First-principles data

Task: estimate the r²SCAN result for Th3Pt5 (P-62m).
Answer: bulk modulus 151 GPa

Q: What does HSE06 give for rhombohedral BiFeO3 (R3c)?
A: The computed minimum direct band gap is 3.57 eV, the mass density is 8.27 g/cc and the energy above the convex hull of competing phases is 25 meV/atom.
Measurements on it find a density of 8.37 g/cm³.

Task: estimate the r2SCAN+rVV10 result for rocksalt CaTe.
Answer: formation energy -1.9 eV atom⁻¹
When it is measured, the formation enthalpy is -63 kcal/mol.

Q: What does r2SCANh give for monoclinic Cu2GeS3?
A: The net magnetic moment μ is 0.0 μ_B/atom.

Q: What does r2SCAN+rVV10 give for a (001)-oriented surface of RbLa(SeO3)2 (C2/c)?
A: The surface energy σ is 0.4 J/m².

Q: What does r2SCAN+rVV10 give for Sr2GaPS5 (Pnma) (no spin)?
A: The computed bandgap is 2.6 eV.

Q: What does G0W0@r2SCAN give for Ba4Hf3O10 (I4/mmm)?
A: The computed Eg,dir − Eg (G0W0, no excitonic effects) is 0.12 eV.

Task: estimate the HSE06+D3 result for AgZnInSe3 (Cm).
Answer: bulk modulus K at the HSE06 level 60 GPa, shear modulus (HSE06) 18 GPa, HSE06 Young's modulus 49 GPa, average speed of sound 1.981 km s⁻¹ and modulus of rigidity for the most compliant shear plane and direction 9.3 GPa

Task: estimate the r2SCAN+DMFT at 600 K result for Cu3Mo2O9 (P2_1/m) (double counting: following, bands: r2scan, kelvin: 600).
Answer: magnetic-ion contribution to the states at the poorer edge of the DMFT gap (0 if there is no gap or a wide band sets it) 53 %

Q: What does r²SCAN give for SrRuSi (P4/nmm)?
A: The formation energy is -0.6 eV atom⁻¹.

Q: What does r²SCAN give for Mg6Ni (P-1)?
A: The net magnetic moment μ is 0.0 μ_B/atom.

Task: estimate the r2SCAN+rVV10 result for a (11-2)-oriented surface of PbI2Cl2 (C2/c) (remark: perhaps lowered by a distortion).
Answer: surface energy σ 0.1 J/m²

Task: estimate the PBEsol result for Hf5Ga3 (I4/mcm).
Answer: net magnetic moment μ 0.0 μ_B/atom

Task: estimate the r2SCAN+rVV10 result for Na3Au3Bi2 (R-3m).
Answer: modulus of elasticity in shear 16 GPa and elastic modulus (E) 42 GPa

Task: estimate the derived from G0W0@HSE06 result for InAlSb2 (P-4m2).
Answer: G0W0 correction to the HSE06 band gap 0.22 eV

Task: estimate the AFQMC on cohesion (with the RPA's size correction) result for Li4CdO3 (R-3m).
Answer: AFQMC cohesive energy 3.77 eV atom⁻¹ and ratio of the correlation contribution to the total cohesive energy 37 %

Task: estimate the r2SCAN+U result for MnP4O12 (Pbcn).
Answer: atomic volume 13 Å3/atom

Q: What does r²SCAN give for a (312)-oriented surface of Sr5Cu2O8 (I4/mmm)?
A: The surface energy σ is 1.0 J/m².

Task: estimate the rev-vdW-DF2 result for TeBr (C2/m).
Answer: net magnetic moment μ 0.0 μ_B/atom

Task: estimate the vdW-DF-cx result for InGeSe (R-3m).
Answer: atomic volume 27 Å3/atom

Task: estimate the r2SCAN+U result for perovskite MnTiO3.
Answer: formation energy -2.8 eV atom⁻¹
When MnTiO3 (R-3) is measured, the formation enthalpy is -1358.5 kJ/mol (298 K).

Q: What does r²SCAN give for Ca2SnO4 (Pbam)?
A: The mass density is 4.79 g/cc and the atomisation energy per atom is 5.42 eV atom⁻¹.

Q: What does r2SCAN+rVV10 give for K2Ag2HfTe4 (C222)?
A: The bulk modulus is 23 GPa.

Task: estimate the r²SCAN result for Zn5SeS4 (P3m1).
Answer: modulus of elasticity in shear 34 GPa and elastic modulus (E) 88 GPa

Q: What does HSE06 fit to orders, Monte Carlo give for MnFeSiO4 (Pnma) (couplings: orders-hse06, transition: Néel, kelvin: 300) (remark: classical, and 64 K with the quantum factor)?
A: The Néel temperature from HSE06 energy mapping is 45 K.

Q: What does r²SCAN give for a (081)-oriented surface of Zr2Ru5Si3 (Cmc2_1)?
A: The surface energy σ is 2.4 J/m².

Q: What does r²SCAN give for ScTi9N9 (P-1)?
A: The formation energy is -1.9 eV atom⁻¹.

Task: estimate the r²SCAN result for a (11-20)-oriented surface of Sr3CaRhO6 (R-3c).
Answer: E_vac − E_VBM 2.8 eV

Q: What does r²SCAN give for pyrite-type NiS2 (Pa-3)?
A: The net magnetic moment μ is 0.0 μ_B/atom.

Q: What does r²SCAN give for LaCo3SiB (P6/mmm)?
A: The net magnetic moment μ is 0.0 μ_B/atom.

Q: What does r²SCAN give for Fe6CoSi (P4/mmm)?
A: The bulk modulus is 183 GPa.

Q: What does LDA+U, by the generalised Bloch theorem give for Ni2Ge3O8 (Cmce)?
A: The GBT spin-spiral energy gain ΔE vs. the lowest collinear state is 0.5 meV per magnetic atom and the spin-spiral wavelength λ (generalised Bloch theorem) is 17 Å.